In the lab, MnTe (zincblende, F-43m) shows a band gap of 3.2 eV (film, s-p bandgap, MBE epilayer, optical reflectance). MnTe (F-43m) was studied in PBEsol, where its calculated band gap equals 0.0 eV.
Within rev-vdW-DF2, hexagonal cesium molybdenum telluride CsMo3Te3 (P63/m) (remark: doubtful: it includes the strain energy of another functional's geometry) is found to have a formation energy of -0.5 eV per atom.
Within PBEsol, a ThCr2Si2-type NdCo2P2(100) slab (7.6 Å thick film) is found to have a surface energy of 1.5 J/m².
Within r2SCAN+D3(BJ)+SOC, the (10-10) surface of Ti3Pd3Ge2Si (P-62m) (5.7 Å film) is found to have a density of states within about 0.2 eV of the Fermi level of 1.033 states/eV per atom.
Within r2SCAN, a film with its surfaces parallel to the (001) planes of zirconium germanide ZrGe3 (approx. thickness 10 Å, Sc instead of the outermost Zr) is found to have a density of states within about 0.2 eV of the Fermi level of 0.397 states/eV per atom.
Within r2SCAN, N substituting for O (next to 1 Al and 1 Mo) in Sr3Al2MoO9 (P-3m1) (3.7% N) is found to have a net spin moment of the cell of 1 μB and a largest spin moment on one atom of 0.115 μB.
an orthorhombic beryllium zinc telluride BeZnTe2(010) slab (Pna21) (12.4 Å thick film) was studied in HSE06, where its surface energy equals 0.3 J/m².
In experiments on MnSn2 (I4/mcm), the formation enthalpy is -27.4 kJ/mol, or -0.0947 eV/atom (tetragonal, 298 K). tetragonal intermetallic MnSn2 (I4/mcm) was studied in r2SCAN (remark: doubtful: it includes the strain energy of another functional's geometry), where its formation energy equals 0.1 eV per atom.